Simulation summary

When a Zn atom (bonded to 4 O at 1.95 to 2.02 Å) in amorphous In-Ga-Zn oxide (In:Ga:Zn = 4:2:3) (defect-free, quenched sample 5) is calculated with r2SCAN with semicore states (remark: such values missed their lab check; a learned potential made the glass), the ⁶⁷Zn NQCC (C_Q) is 20.2 MHz.
When the reaction Mo(NH2)Cl* → Mo(NH)Cl* + H* on Mo/N-terminated β-Mo2N(001) is calculated with rev-vdW-DF2, the N-H bond length in the transition state (breaking bond) is 1.43 Å, the abs(ν_imag) at the TS, rigid slab is 1334 cm^-1, the net atomic Bader charges summed over the adsorbate in the transition state is -0.68 e and the zero-point vibrational energy correction to the forward reaction barrier is -0.20 eV.
When an O atom (bonded to 4 Hf at 2.04 to 2.83 Å; 2.6 Å from the defect's centre; 4.5 Å into the amorphous HfO2 from the electrode's outer plane) at an O vacancy (4.3 Å into the amorphous HfO2 from the electrode's outer plane) in a stack of metal-insulator-metal stack (amorphous HfO2, TiN(001) electrodes) is calculated with r2SCAN ΔSCF (remark: atoms' shifts narrowly missed their lab check; one small model of the interface; the stack has a lower, rebuilt form; the shift's zero is unsure by a few tenths of an eV), the O 1s XPS peak shift toward higher binding energy relative to the mean line of defect-free a-HfO2 at 3–5.5 Å from the metal is -0.16 eV.
When Li_Ga in wurtzite GaN (charge state -2, free-carrier scattering neglected, directionally averaged) is calculated with r2SCAN + T-matrix and Boltzmann transport (remark: this method missed its lab check on dopants that give free carriers; the defect's scattering is probably a little low), the lattice thermal conductivity κL (300 K, 1e17 defects/cm³) is 240 W m⁻¹ K⁻¹, the lattice thermal conductivity κL (300 K, 1e18 defects/cm³) is 237 W m⁻¹ K⁻¹, the 300 K lattice thermal conductivity at a defect density of 1E19 cm-3 is 214 W m⁻¹ K⁻¹, the phononic thermal conductivity at 300 K with 1 × 10²⁰ defects per cubic centimeter is 132 W m⁻¹ K⁻¹ and the kL (300 K, defect conc. 1e21 cm⁻³) is 49.1 W m⁻¹ K⁻¹.
When 1T-RhTe2 (space group P-3m1) (r2SCAN structure) is calculated with PBEsol + Boltzmann transport with a constant relaxation time (remark: the same calculation in r2SCAN missed its lab check on Hall coefficients for a constant mean free path; without dispersion, so weakly bound layers or chains may lie too far apart), the initial slope dρ_H/dB of the ordinary Hall resistivity for B ∥ a at 295 K (negative if electron-like) is 0.142 ×10⁻¹⁰ m³/C, the low-field ordinary Hall coeff. (295 K, B ∥ c, n-type negative) is 1.42 ×10⁻¹⁰ m³/C and the ordinary Hall effect (OHE) coefficient averaged over orientations at 295 K (weak field, negative for electrons) is 0.569 ×10⁻¹⁰ m³/C.
When a slab model of the orthorhombic Pca21 Hf0.5Zr0.5O2 (111) surface (free-standing, 5 cation layers) (polarization along c, alternating Hf and Zr planes, 2 O per 45 Å² cell on each surface replaced by 2 F each) is calculated with r2SCAN+rVV10 (remark: not checked against measurements; the k-mesh can miss a band edge), the electron affinity (EA) based on the bulk conduction band edge, on the face with positive polarisation charge is 2.03 eV and the χ (bulk CBM, P⁻ surface) is 5.19 eV.
We ran rev-vdW-DF2 on the reaction TiCl4(g) + 5/2 [AlI3]2(g) + 7/2 H2(g) → TiAl(s) + 4 AlClI2(g) + 7 HI(g) (remark: this method missed its lab check, putting depositions too far uphill) and found that its electronic contribution to the reaction energy is 8.86 eV, its reaction Gibbs energy at 200 °C with all gaseous species at partial pressures of 1 bar is 5.36 eV, its reaction Gibbs energy at 300 °C with all gaseous species at partial pressures of 1 bar is 4.71 eV and its reaction Gibbs energy at 400 °C with all gaseous species at partial pressures of 1 bar is 4.07 eV.
When a surface O atom (bonded to H and Si, and to Ti of the adsorbate; donating an H bond to O; 0.6 Å below the adsorbate-free surface's top heavy atom) beside intact adsorbed TiF4 on amorphous SiO2 surface at a coverage of 4.1 OH per nm² (coverage 0.69 × 10¹⁴ cm⁻²) is calculated with r2SCAN on r2SCAN+rVV10 geometries (remark: one small patch, and a learned potential made the glass; the surface is metastable, as it has a lower form), the Q_Bader of O (ground state) is -1.51 e and the final-state Bader charge of O, including the core-hole charge is -0.88 e.
When tetrakis(dimethylamido)hafnium adsorbed on a full inhibitor layer of trichloro(propyl)silane (bound by Si(nPr)Cl3 → SiC3H7Cl* + 2 Cl*; 1.3 per nm²) on clean (0001) surface of ruthenium (1.57 nm² periodic slab model) is calculated with transition-state theory on rev-vdW-DF2//r2SCAN+rVV10 (remark: not checked against measurements; the inhibitors move aside, over an unknown barrier; with estimated vibrations), the Arrhenius desorption activation energy of the intact molecule at 250 °C is 1.42 eV, the decadic logarithm of the molecular desorption rate constant in s⁻¹ at 150 °C is 6.6, the decadic logarithm of the molecular desorption rate constant in s⁻¹ at 250 °C is 9.9 and the decadic logarithm of the molecular desorption rate constant in s⁻¹ at 350 °C is 12.1.
When the reaction aniline → C6H6N* + H* (by C-H scission, on the surface's metal atoms) on bare tetragonal W2N(001), of the β-Mo2N type (1.46 nm² periodic slab model) is calculated with RPBE//r2SCAN+rVV10 (remark: r2SCAN+rVV10 missed its lab check on barriers; its electronic state is in doubt; the slab has a lower form), the activation energy Ea referenced to the adsorbed state is 0.79 eV and the ΔETS (vs. separated reactants) is -0.49 eV.
When the aqueous cleavage of the Ga-P bond of Ga(OH)2(H2O)-PH2 (a cluster model of GaP) by OH⁻ (2 further explicit waters, etchant at 1 mol/L, hydrolysis) is calculated with PBE0-D3(BJ)/SMD//B3LYP-D4 (remark: this method missed its lab check; includes the metal's uptake of water; the metal may hold too few waters), the reactant-complex free energy at 25 °C, referenced to the free reactants is -65.0 kJ/mol, the free energy ΔG at 25 °C of the first activated complex, in which Ga-O forms as Ga-P breaks, taking the separated reactants as zero is 31.1 kJ/mol, the Gibbs energy of the intermediate relative to the separated reactants (with the bond broken and no new group other than water on the metal, 25 °C) is 7.1 kJ/mol, the G_rel of the 2nd TS (H transfer, 25 °C, reference: reactants at infinite separation) is 5.5 kJ/mol and the ΔGPC relative to isolated reactants (T = 25 °C) is -57.2 kJ/mol.
When H_i in monoclinic HfO2 (space group P2_1/c, No. 14) (charge state +1, free-carrier scattering neglected, directionally averaged) is calculated with r2SCAN + T-matrix and Boltzmann transport (remark: this method missed its lab check on dopants that give free carriers; the defect's scattering is probably a little low; the host's anharmonic force constants fit less well than usual), the number density of defects degrading the 300 K lattice thermal conductivity by 10% is 2.5e+20 cm^-3.